Computed values

wurtzite AlN alloyed with Be and Sn at 8.33% and 8.33% of the cation sites, respectively, stress-free, one quasi-random Al40Be4Sn4N48 cell
functional: DFT (LDA)
remark: the same calculation in HSE06 missed its lab check
calculated band gap E_g (counting any defect levels): 2.66 eV

polar orthorhombic (Pca2_1) Hf0.5Zr0.5O2, Y on 6.25% of cation sites, Ga on 6.25% of cation sites, compensating O vacancies on 3.12% of O sites, stress-free, one quasi-random Hf14Zr14Y2Ga2O62 cell
functional: HSE06 on r²SCAN+rVV10 geometries
remark: not checked against measurements
calculated band gap E_g (counting any defect levels): 5.13 eV

anatase TiO2 with 1 Y for Ti and 1 Cl for O in 16 formula units, lowest arrangement found, stress-free, space group Pm
functional: HSE06 on r²SCAN+rVV10 geometries
remark: not checked against measurements
calculated band gap E_g: 3.75 eV

tetragonal P42/nmc Hf0.5Zr0.5O2 with Ce substituting 6.25% of the cations, clamped to the polar phase's (111) plane at 0% biaxial strain, in its own lowest orientation, one quasi-random Hf15Zr15Ce2O64 cell
functional: DFT (LDA)
remark: not checked against measurements
calculated band gap E_g (counting any defect levels): 2.53 eV

polar o-ZrO2 with 3.12% of the cations replaced by Ba and 1.56% of the O sites left vacant as compensation, (001) film at -3% biaxial strain, one quasi-random Zr31BaO63 cell
functional: HSE06 on r²SCAN+rVV10 geometries
remark: not checked against measurements
calculated band gap E_g (counting any defect levels): 5.30 eV

scandium-doped wurtzite AlN (8.33% of cation sites), (0001) film at +3% biaxial strain, one quasi-random Al44Sc4N48 cell
functional: HSE06 on r²SCAN+rVV10 geometries
remark: this method missed its lab check
calculated band gap E_g (counting any defect levels): 4.85 eV

zinc blende AlN with Ca on 12.5% of the cation sites and Ge on 12.5% of the cation sites, stress-free, one quasi-random Al36Ca6Ge6N48 cell
functional: HSE06 on r²SCAN+rVV10 geometries
remark: this method missed its lab check
calculated band gap E_g (counting any defect levels): 3.34 eV

ZrO2 with the monoclinic P21/c structure and 3.12% cationic substitution by Te, stress-free, one quasi-random Zr31TeO64 cell
functional: HSE06 on r²SCAN+rVV10 geometries
remark: not checked against measurements
calculated band gap E_g (counting any defect levels): 4.27 eV

gadolinium and gallium co-doped monoclinic Hf0.5Zr0.5O2 (P21/c) on 3.12% and 3.12% of cation sites respectively, with 1.56% of O sites vacant for charge compensation, stress-free, one quasi-random Hf15Zr15GdGaO63 cell
functional: r²SCAN+rVV10
remark: not checked against measurements; 4f levels left out
calculated band gap E_g (counting any defect levels): 4.12 eV

polar orthorhombic (Pca21) ZrO2 with Ti on 6.25% of the cation sites, (001) film at +2% biaxial strain, one quasi-random Zr30Ti2O64 cell
functional: HSE06 on r²SCAN+rVV10 geometries
remark: not checked against measurements
calculated band gap E_g (counting any defect levels): 4.76 eV

wurtzite GaN alloyed with Zn and Mo at 12.5% and 4.17% of the cation sites, respectively, stress-free, one quasi-random Ga40Zn6Mo2N48 cell
functional: r²SCAN+rVV10
remark: the same calculation in HSE06 missed its lab check
calculated band gap E_g (counting any defect levels): 0.70 eV

wurtzite AlN alloyed with Mg and Zr at 16.7% and 16.7% of the cation sites, respectively, (0001) film at +3% biaxial strain, one quasi-random Al32Mg8Zr8N48 cell
functional: HSE06 on r²SCAN+rVV10 geometries
remark: this method missed its lab check
calculated band gap E_g (counting any defect levels): 2.82 eV